Ti3FeRh2 (#123) was studied in MS-B86bl, where its enthalpy of formation equals -0.7 eV/atom.
Within HSE, NaAg2AlCl6 (#225) is found to have an enthalpy of formation of -1.1 eV/atom.